Calculations on a bilayer of SnSSe (S-Sn-Se from the bottom) on HfSe2 in AbC AbC stacking (sites lettered from the bottom, anions in capitals, strained to a common lattice) with rev-vdW-DF2 (remark: not checked against measurements) yield a valence-band maximum (VBM) vs. vacuum above the slab of -5.528 eV and an E$_{CBM}$ − E$_{vac}$ (top side) of -5.316 eV. With r²SCAN on HSE06 geometries, we obtain for a vacancy–N defect pair (Vac$_{In}$–N$_{O}$) in monoclinic InGaZnO$_{4}$ (P2/m) (Ga and Zn ordered in rows, charge +1, spin 1/2, on the In site with 6 O at a mean 2.19 Å and the O site with 1 Ga and 3 In at a mean 2.15 Å, about C1 symmetry, nucleus: In with 6 O at 2.13 to 2.42 Å, 2.84 Å from the atom with the most spin) an indium-115 quadrupole coupling constant eQV_zz/h of 195 MHz and a ∫(ρ↑ − ρ↓) dV over the atom's Voronoi cell of 0.002 electrons. With LAK on r²SCAN geometries, we obtain for Ta_Zn-doped Zn$_{2}$SnO$_{4}$ (P$_{4122}$) at 12.5% site fraction, 3.1×10²¹ Ta/cm³ (uncharged dopants in a regular array, each next to 6 oxygen atoms, r2SCAN lattice as before doping, point symmetry 1 at the dopant, SOC ignored) (remark: not checked against measurements; its carriers are neither clearly free nor bound) a calculated band-centre energy of the second-lowest minority-spin gap-state band, referenced to the VBM of 2.07 eV, a calculated lower edge of the second-lowest minority-spin impurity band in the band gap relative to the VBM of 1.30 eV, a calculated upper edge of the second-lowest minority-channel impurity band within the gap, above the valence-band edge of 2.44 eV, an occupation of the second-lowest minority-spin in-gap impurity band of 100 %, an on-site Ta weight of the second-lowest spin-minority impurity band within the band gap of 6 % and a percentage of the second-lowest-energy minority-spin dopant-induced gap band residing on atoms next to tantalum of 40 %. Calculations on the reaction HCOOH* → HCO* + OH* on Ru(0001) precovered with 3.1 Me-amd per nm² (1.59 nm² cell, Me-amd: N,N'-dimethylacetamidinate) with harmonic transition-state theory on RPBE//rev-vdW-DF2 (remark: an adsorbed state may be short-lived) yield a log10 of the reverse rate coefficient in s⁻¹ per surface site at 300 °C, for unit coverages of the reacting species of 4.7. Calculations on a B atom (in B2H3; bonded to 2 H and B, and to 2 Pt of the surface; one of 2 alike) of reacted B2H6 (split into B2H3 (on Pt) and 3 × H (on Pt)) on bare Pt(111) (coverage 0.94 per nm²) with RPBE ΔSCF on r²SCAN+rVV10 geometries (remark: its lab check passed, but had no case like this; other products may be lower) yield a B 1s BE (vs. E$_{F}$, one-point calibration to experiment) of 189.17 eV. With r²SCAN+rVV10, we obtain for the etch step (*Ge)3Ge• + BCl3(g) → (*Ge)3GeCl + BCl2(g) (the dangling bond taking Cl from BCl3) on H/Ge(111) at a coverage of one H on every top-layer Ge atom (supercell cross-section 1.25 nm²) (remark: not checked against measurements; a state is metallic, and so sensitive to the k-mesh) an energy of adsorption before reaction (negative = favourable) of -0.65 eV. With G0W0@ωB97X-D3(BJ)//ωB97X-D3(BJ), we obtain for gaseous GaMe2(NHtBu) (name: (tert-butylamido)dimethylgallium) (remark: not checked against measurements) a binding energy of occupied level 8, counted from the highest, with levels of like energy grouped of 13.7 eV, a binding energy of occupied level 9, counted from the highest, with levels of like energy grouped of 14.0 eV, a binding energy of occupied level 10, counted from the highest, with levels of like energy grouped of 14.4 eV, a binding energy of occupied level 11, counted from the highest, with levels of like energy grouped of 15.1 eV, a binding energy of occupied level 12, counted from the highest, with levels of like energy grouped of 15.5 eV and a binding energy of occupied level 13, counted from the highest, with levels of like energy grouped of 15.9 eV. Calculations on an Y–Mg defect pair (Y$_{Hf}$–Mg$_{Hf}$) in orthorhombic HfO$_{2}$ (Pca2$_{1}$) (ground-state configuration in each charge state) with DD-r²SCAN (remark: not checked against measurements) yield a ΔV$_{rel}$ (q = -1, E$_{F}$ = E$_{V}$) of 7.4 Å^3, an Ω$_{rel}$ for q = -1 with E$_{F}$ at the conduction-band minimum of 5.6 Å^3, a gradient of formation energy against tensile biaxial strain, (001) plane, charge -1, p-type limit (E$_{F}$ at VBM) of -54 meV/% and a dE^f/dε under [100] uniaxial tension, charge state -1, E$_{F}$ = E$_{V}$ of 71 meV/%. Calculations on an ordered monolayer of the thiol C11H25NS (R-SH → RS* + ½ H2, R = 11-aminoundecyl) on bare (100) surface of TiN (packing density 4.48 molecules/nm², 2 per supercell) with optB88-vdW on rev-vdW-DF2 geometries (remark: not checked against measurements) yield a grafting energy per molecule from the vapour onto the ungrafted surface (favourable when negative) of -2.62 eV. Calculations on a surface Si atom (bonded to F and 2 Si, and to C of the adsorbate; 1.4 Å below the adsorbate-free surface's top heavy atom) beside reacted HCOOH (inserted into a surface Si-Si bond) on silicon (100) surface in the 2×1 reconstruction with one fluorine atom bonded to each dimer atom (θ = 0.85 nm⁻²) with r²SCAN ΔSCF on r²SCAN+rVV10 geometries (remark: other products may be lower) yield a Si 2p3/2 binding energy (referenced to the vacuum level of the adsorbate-free surface, calibrated to one measured line) of 106.93 eV, a Si 2p3/2 core-level shift with respect to the substrate line of 1.39 eV, a Si 2p3/2 XPS shift due to initial-state effects, measured from the substrate's own peak of 0.72 eV and a final-state component of the Si 2p3/2 CLS (referenced to the substrate line) of 0.67 eV. Calculations on the band of the Si-O stretch of O bonded to Si and Zn (mixed with the Zn-O stretch of O bonded to Si and Zn; one mode per cell) at the reacting site before the step Zn-O-H* + Hf(NMe2)4 → Zn-O-Hf(NMe2)3* + HNMe2 (earlier: ZnMe2 binds at O-H and loses Me as CH4, then H2O replaces the grafted group's Me with OH, releasing CH4) on OH-terminated α-cristobalite SiO$_{2}$(101) with 4.9 single Si-OH groups per nm² (supercell cross-section 1.6 nm²) with PBEsol (remark: not checked against measurements) yield an out-of-plane IR intensity per cell of 130 km/mol. With binary-encounter-Bethe (BEB) theory on Hartree-Fock orbitals with an ωB97M-V threshold, we obtain for gaseous GeF3I (name: trifluoroiodogermane) (remark: this method missed its lab check) a maximum of the total ionization cross section σ$_{ion}$(E) for electron collisions of 9.33 Å².